DFT results

formula & case & functional & remark & core-level Hf 4f7/2 binding-energy shift (relative to the substrate's own line) [eV] \\
\hline
aminated monoclinic HfO₂(001) with 3.8 × 10¹⁴ cm⁻² bridging NH₂ and 3.8 × 10¹⁴ cm⁻² bridging OH & surface Hf atom (bonded to 5 O and N, and to O of the adsorbate; 1.2 Å below the adsorbate-free surface's top heavy atom) beside intact adsorbed CO2, adsorption density 0.95 nm⁻² & HSE06 ΔSCF on r2SCAN+rVV10 geometries & its lab check passed, but had no case like this; the surface is metastable, as it has a lower form; at best metastable, as a reacted form is lower; less sure for a transition metal in a compound & 0.08 \\